- Ta5Nb3C4 (Cm), W(Nb) (site 1 of 3), doped with 16.7% tungsten: TPSS density of states within about 0.4 eV of the Fermi energy 0.331 states/eV per atom